{"formula": "diamond cubic silicon", "sg": "Fd-3m, No. 227", "case": "substitutional Ir (Ir_Si), net spin 1 μB at charge 0 and 0 μB at charge -1", "xc": "HISS", "remark": "such barriers missed their lab check, and real ones can be far lower", "activation barrier for capture of an electron at charge 0, Marcus model [eV]": 0.02, "nonradiative hole capture barrier in the Marcus approximation, charge state -1 before capture [eV]": 1.30}
{"formula": "Cu atom occupying an interfacial Si site in the CoSi2(111)/3C-SiC(111) coincidence structure (both slabs Si-terminated)", "case": "one solute atom per 1.10 nm², matched at 9:13 surface cells, rotated by 13.9°, SiC strained by 1.5% and 1.5%", "xc": "r²SCAN", "remark": "not checked against measurements; an idealized interface, with no sites tried inside the SiC", "free surface segregation energy, bulk CoSi2 substitutional site → CoSi2 fracture surface (negative when surface-bound) [eV]": -0.27}
{"formula": "bcc Mo Σ9 (221)[1-10] symmetrical tilt grain boundary containing Mg", "case": "substituting for Mo, 1.12 solute atoms per nm²", "xc": "LAK + Landauer transport", "remark": "the same calculation in r2SCAN missed its lab check on pure metals' clean boundaries; may not be converged", "ΔRA relative to the clean boundary [fΩ m²]": -0.001, "resistance–area product (RA) [fΩ m²]": 0.943, "R̄ [%]": 52.1, "conductance per area from the Landauer formula [×10¹⁵ S/m²]": 0.5520}
{"formula": "hydroxylated (001) surface of anatase TiO2 with 4.7 terminal OH groups per nm²", "case": "C atom (bonded to 3 H and C; C-C 1.49 Å) of intact adsorbed acetylacetone (enol), coverage 0.78 per nm²", "xc": "r2SCAN ΔSCF on r2SCAN+rVV10 geometries", "remark": "the real surface's full reconstruction is left out", "BE(C 1s) relative to E_vac of the surface prior to adsorption (single-line experimental calibration) [eV]": 290.45}
{"formula": "NiSi2 (nickel disilicide)", "case": "loosely packed step along the [11-2] direction on the (111) facet, fluorite structure, unreconstructed, terrace ending in a whole Si-Ni-Si layer, one layer high, from the vicinal (375) surface with terraces 9.5 Å wide, second lowest-energy edge termination in PBEsol at midway chemical potentials, whose least coordinated atom is Si with 5 neighbours, stoichiometric", "xc": "LDA on rescaled PBEsol geometries", "remark": "the same calculation in r2SCAN+rVV10 missed its lab check", "energy to form one repeat length of step edge [meV]": 1251, "step formation energy β per unit length [meV/Å]": 190.5}
{"formula": "the product complex of the gas-phase ligand exchange WO2Cl2 + AlH(CH3)2 → WH(O)2Cl + Al(CH3)2Cl", "case": "singlet", "xc": "ωB97M-V//ωB97X-D3(BJ)", "remark": "not checked against measurements", "enthalpy change from the free reactants at 298 K [kJ mol⁻¹]": -166.3}
{"formula": "O vacancy in the interfacial region of orthorhombic HfO2(100) on amorphous SiO2", "case": "0.6 Å into the amorphous SiO2 from interface 1, total charge +1, reaction: H in the O vacancy → the vacancy + H on a nearby anion", "xc": "r2SCAN + harmonic transition-state theory", "remark": "one path at one site in one model; only H's modes are counted, with one too many at the saddle; no tunnelling; not checked against measurements", "hydrogen/deuterium rate ratio of the forward reaction at 125 °C": 0.9, "hydrogen/deuterium rate ratio of the forward reaction at 400 °C": 1.0, "reverse H/D kinetic isotope effect at 125 °C": 1.7, "reverse H/D kinetic isotope effect at 400 °C": 1.4}
{"formula": "(Mg, W)-codoped GaN in the rocksalt structure (6.25% and 2.08% of cation sites, respectively)", "case": "stress-free, one quasi-random Ga44Mg3WN48 cell", "xc": "r2SCAN+rVV10", "remark": "this method missed its lab check", "E − E_wz [meV per formula unit]": 758.5}
{"formula": "a-InGaZnO4 with OH (reconstructed) + 0.9 HF nm⁻²", "case": "recoil ejection of GaF from the surface, kick along the outward normal to the group GaF as a whole, which has 4 Ga-O bonds to the surface and whose Ga lies 1.70 Å below the highest atom, 1.16 nm² cell at 0 K", "xc": "PBEsol on r2SCAN geometries", "remark": "not checked against measurements; a learned potential made the glass", "unrelaxed removal energy of neutral GaF (all atoms fixed) [eV]": 8.37}
{"formula": "a-SiO2 with OH (reconstructed) + 1.4 HCl nm⁻²", "case": "recoil ejection of H2O from the surface, kick along the outward normal to the group H2O as a whole, which has no covalent bonds to the surface and whose O lies 2.30 Å below the highest atom, 1.45 nm² cell at 0 K, one trajectory after a recoil of 1.096 eV", "xc": "r2SCAN molecular dynamics", "remark": "may be off, as the trajectory didn't conserve energy well; a learned potential made the glass", "mag. moment on the H2O (atomic spheres, 128.91 fs) [μ_B]": 0.00, "mag. moment on the H2O (atomic spheres, 155.91 fs) [μ_B]": 0.00}
{"formula": "tetragonal (P42/nmc) Hf0.5Zr0.5O2 with Sc on 3.12% of the cation sites and F on 1.56% of the anion sites", "case": "stress-free, one quasi-random Zr16Hf15ScO63F cell", "xc": "r²SCAN", "remark": "not checked against measurements", "calculated band gap E_g (counting any defect levels) [eV]": 4.81}
{"formula": "4H-silicon carbide", "sg": "P63mc, No. 186", "case": "Si–F defect pair (Si_C–F_i), on the quasi-cubic site of C, net spin 1 μB at charge +2 and 0 μB at charge +1, in a metastable form at charge +1", "xc": "HISS", "remark": "one charge is never the lowest (negative U); such values missed their lab check", "0 K emission peak width (FWHM) for capture of a CBM electron by the +2 charge state [eV]": 0.52}
{"formula": "Ge(100)-(2×1) passivated with one F per dimer atom (two per dimer)", "case": "etch step (*Ge)2GeF2 + Br(g) → (*Ge)GeBrF2 + *Ge• (Br• breaking the Ge-Ge back bond; once the site has reacted with 1 F2), 1.28 nm² cell", "xc": "r2SCAN+rVV10", "remark": "a structure isn't fully relaxed; its electronic state is in doubt; without the halogen atom's spin-orbit coupling", "zero-point energy correction to the reaction energy, from separated reactants to product [eV]": 0.01}
{"formula": "amorphous Hf2Si2O5N2 network", "case": "one H2 molecule, at one cell's bottleneck, in a ring of 3 Hf, 2 Si, 2 N and 3 O atoms, centred 1.61 Å from the nearest atom of the undisturbed glass, closest contact H to O 1.75 Å", "xc": "r2SCAN+rVV10", "remark": "a learned potential made the glass", "length of the diffusive jump over the energy barrier [Å]": 3.9, "largest net host-atom displacement for the hop across the barrier [Å]": 0.2, "migration energy E_m for that individual jump from its shallower side, computed with coarser settings [eV]": 1.01, "diffusion barrier of that individual hop from its more stable site, with coarser settings [eV]": 1.13}
{"formula": "HfZrO4", "sg": "Pc", "case": "S on O's site, polar orthorhombic phase, Hf and Zr in alternate (001) planes, charge +1, spin 1/2, on the O site with 2 Hf and 1 Zr at a mean 2.11 Å, about C1 symmetry, nucleus: O with 2 Zr at 2.05 to 2.14 Å and 1 Hf at 2.14 Å, 3.02 Å from the atom with the most spin", "xc": "PBEsol on HSE06 geometries", "remark": "this charge is never the stable one", "isotropic part of the ¹⁷O hyperfine tensor [MHz]": -5.43, "¹⁷O dipolar hyperfine coupling T (A∥ = a_iso + 2T) [MHz]": -3.16, "¹⁷O C_Q [MHz]": 1.87, "integrated spin magnetization in the atom's Voronoi volume [electrons]": 0.020}
{"formula": "elementary step SiF2CH3* → CH3* + SiF2* on CoSi2(110) with mixed Co/Si termination", "xc": "r2SCAN+rVV10//rev-vdW-DF2", "remark": "the same calculation in rev-vdW-DF2 missed its lab check", "energy barrier for the surface reaction from the adsorbed initial state [eV]": 0.72}
{"formula": "amorphous In-Ga-Zn oxide (In:Ga:Zn = 5:1:6)", "case": "O atom (neighbours In at 2.16 Å (which has 5 O), In at 2.19 Å (6 O), In at 2.25 Å (6 O), In at 2.26 Å (6 O)), defect-free, quenched sample 6, 1 eV broadening, energy scale calibrated to ZnO's measured peak", "xc": "LAK with a full core hole on r2SCAN geometries", "remark": "such values missed their lab check; a learned potential made the glass", "oxygen K-edge XAS onset (0.25 Mb cross-section threshold) [eV]": 531.90, "O K-edge absorption centroid position in the 528–548 eV window [eV]": 537.78, "location of the 1st of 2 maxima in the O K-edge absorption cross-section [eV]": 534.1, "O K-edge XAS peak position (peak 2 of 2) [eV]": 536.8}
{"formula": "monoclinic hafnium oxide", "case": "Ca–H defect pair (Ca_Hf–H_i), charge 0, spin 1/2, about C1 symmetry, nucleus: H with 1 O at 0.99 Å, 1 Ca at 2.18 Å and 1 Hf at 2.43 Å, part of the defect, 2.99 Å from the atom with the most spin", "xc": "PBEsol on HSE06 geometries", "remark": "this charge is never the stable one", "¹H isotropic hyperfine coupling constant [MHz]": -0.63, "T(¹H) (A∥ = A_iso + 2T) [MHz]": 1.63, "integrated spin magnetization in the atom's Voronoi volume [electrons]": 0.000}
{"formula": "TaN", "sg": "P-6m2", "case": "(10-11) surface, WC-type structure, 17.2 Å slab, relaxed in the 1×1 cell, cut between atomic planes 1.59 Å apart, with Ta outermost on one side and N on the other, on the side cut with N outermost, for the outermost N atom", "xc": "r²SCAN", "remark": "r2SCAN probably overstates the clean faces' magnetism", "vertical shift from the bulk lattice site (positive towards the vacuum) [Å]": -0.08, "displacement parallel to the surface from the ideal bulk site [Å]": 0.14, "q_Bader [e]": -1.55, "closest N-Ta contact [Å]": 2.072, "site-resolved magnetic moment [μ_B]": 0.00}
{"formula": "SiH3Cl* → SiH3* + Cl* on Si-terminated RhSi(011) (MnP type, b < a < c) with 10.1 F nm⁻² preadsorbed", "case": "1.58 nm² cell", "xc": "optB88-vdW//rev-vdW-DF2", "remark": "the same calculation in rev-vdW-DF2 missed its lab check on clean surfaces' barriers; the surface itself rearranges; the layer rearranges into a lower form than its reference; an adsorbed state may be short-lived; the layer has a lower arrangement that the search missed; the barrier may be too high, as the path starts above the reactants' lowest state; counts from the reactant's rearranged layer; the top may be too high, as its layer is in a higher form than the reactant's; may include a further rebuilding of the surface; a lower path, on which other bonds change too, may exist; DFT didn't follow the whole path", "energy barrier for the surface reaction from the adsorbed initial state [eV]": 3.41}
{"formula": "cubic yttrium oxide", "case": "N–N defect pair (N_O–N_O), charge -1, spin 1/2, about C2 symmetry, nucleus: Y with 5 O at 2.25 to 2.35 Å and 1 N at 2.35 Å, 2.35 Å from the atom with the most spin, mean of 2 alike", "xc": "DD-PBE0 on HSE06 geometries", "remark": "this charge is never the stable one; the isotropic part lacks core polarization", "isotropic HFCC of ⁸⁹Y [MHz]": -28.5, "Y-89 axial HFCC b (A∥ = a_iso + 2b) [MHz]": -5.09}
{"formula": "non-crystalline In-Zn oxide of metal composition In:Zn = 5:1", "case": "In atom (with a share of the trapped electrons; neighbours O at 2.09, 2.22, 2.25, 2.37 and 2.40 Å; nearest metal In at 2.89 Å; 3.95 Å from the defect) at interstitial H (charge -1; as a hydroxyl; nearest metals In at 2.5 Å, In at 2.5 Å, In at 2.6 Å, In at 2.9 Å and In at 2.9 Å)", "xc": "HSE06 on r2SCAN geometries", "remark": "such values missed their lab check, which had only other elements; a learned potential made the glass; the structure isn't a minimum in HSE06; it may ionize in a larger cell; metals trap two of the electrons, and in HSE06 such forms are almost never as stable as charge +1; includes a lasting rearrangement of the glass", "¹¹⁵In quadrupole coupling C_Q (eQV_zz/h) [MHz]": -279, "quadrupolar asymmetry parameter η_Q": 0.70}
{"formula": "non-crystalline In-Ga oxide of metal composition In:Ga = 3:1", "case": "O atom (bonded to 4 In; 2.93 Å from the defect) at interstitial H (charge -1; as H on metal; nearest metals In at 1.8 Å, In at 1.9 Å, In at 3.0 Å, In at 3.1 Å and In at 3.1 Å)", "xc": "HSE06 on r2SCAN geometries", "remark": "such values missed their lab check; a learned potential made the glass; usually not the lowest form at this charge", "¹⁷O QCC (C_Q) [MHz]": -1.96}
{"formula": "non-crystalline Ga-Zn oxide of metal composition Ga:Zn = 1:1", "case": "O atom (bonded to 3 Ga; 2.64 Å from the defect) at an O vacancy holding one H (charge +1; as H on metal; the missing O was bonded to 2 Ga and 1 Zn; nearest metals Ga at 1.8 Å, Zn at 2.0 Å, Ga at 3.1 Å, Ga at 3.5 Å and Zn at 3.6 Å)", "xc": "HSE06 on r2SCAN geometries", "remark": "such values missed their lab check; a learned potential made the glass", "¹⁷O QCC (C_Q) [MHz]": 4.38}